Computed values

CuHgInTe3 (Cm), (010) surface, 8.9 Å film by HISS -> calculated smallest direct gap 1.758 eV
Co9 Ti2 W1 (#160), neutral antisite titanium on the cobalt sublattice (site 1 of 3), vs. pure elements, 36 atoms/cell by PET-OMat-S (machine-learned potential) -> formation energy 0.30 eV
TiNiAg (I4mm), (110) surface, 8.9 Å film by HSE06 -> work function 4.43 eV
Cu2 Mg1 S3 Se1 Si1 (#8), arsenic replacing sulfur (site 2 of 2), 1 of 12 replaced by r2SCAN -> substitution energy 2.11 eV
(110) Ru2 Y3 Zn1 surface (#123), 7.2 Å thick film by r2SCAN -> density of states within about 0.2 eV of the Fermi level 0.932 states/eV per atom
SrIrCuZn (R3m), (11-20) surface, 8.6 Å film by r²SCAN+SOC -> density of states within about 0.2 eV of the Fermi level 0.486 states/eV per atom
In3AlAs4 (Amm2), neutral In-on-Al antisite, 32-atom cell, from the pure elements by MACE-MPA-0 (machine-learned potential) -> formation energy 0.33 eV
Ca1 Nb1 O6 Sr2 (#14), neutral vacancy on the oxygen sublattice (site 1 of 3), periodic cell with 40 atoms by r2SCAN -> largest shift of a host atom 0.414 Å
Pt3 S4 Te2 (#12), neutral vacancy on the sulfur sublattice, periodic cell with 27 atoms by SCAN+rVV10 -> calculated gap between filled and empty levels 0.000 eV
Hf1 Te6 Ti1 Zr1 (#156) by r²SCAN+D3(BJ) -> density of states within about 0.4 eV of the Fermi level 0.337 states/eV per atom
(110) Ir1 V8 surface (#139), 12.6 Å thick film by HISS -> density of states within about 0.2 eV of the Fermi level 0.724 states/eV per atom
C1 Ru2 Y1 Zn2 (#123), neutral interstitial hydrogen, vs. pure elements, 24 atoms/cell by PBEsol -> formation energy -0.12 eV
B-Nb2O5, gadolinium replacing niobium, 1 of 8 replaced by HSE06 -> calculated gap between filled and empty levels 0.404 eV, net spin moment of the cell 5 μB, largest spin moment on one atom 6.798 μB
ordered Mg0.5Hg0.5S (#26) by PBEsol -> volume 23.9 Å³/atom
Mg6Zn2S3O2SeTe2 (Pmm2) by HSE06 (remark: doubtful: it includes the strain energy of another functional's geometry) -> formation energy -1.28 eV/atom
Pb2 Pd1 (#140) by MACE-MPA-0 (machine-learned potential) -> formation energy -0.21 eV/atom
(11-20) Mg1 P2 Zn2 surface (#164), 7.8 Å thick film by r2SCAN -> electron affinity 3.43 eV
Al5 O36 Sc3 Y16 (#1) by AM05 (remark: doubtful) -> hole mass (harmonic mean over directions) 5.163 m_e
Ag8 Pt1 (#139) by EAM (force field) -> lowest optical phonon at the zone centre (negative if imaginary) 75.35 cm⁻¹
L12 TiRh3, silver replacing rhodium, 1 of 24 replaced by r²SCAN-L (remark: doubtful: it includes the strain energy of another functional's geometry) -> substitution energy 1.12 eV
Al1 As1 Ba2 Pd6 (#166), gallium replacing aluminum, 1 of 4 replaced by r2SCAN -> density of states within about 0.4 eV of the Fermi level 0.351 states/eV per atom
SnGeSTe (Pm) by r2SCAN (remark: doubtful: it includes the strain energy of another functional's geometry) -> formation energy -0.21 eV/atom
Au1 Bi2 Y1 (#123), tin replacing bismuth, 1 of 16 replaced by r2SCAN -> substitution energy -0.09 eV
Cu1 Ge1 Sr1 (#194), neutral vacancy on the germanium sublattice, periodic cell with 24 atoms by HSE06 -> density of states within about 0.4 eV of the Fermi level 0.348 states/eV per atom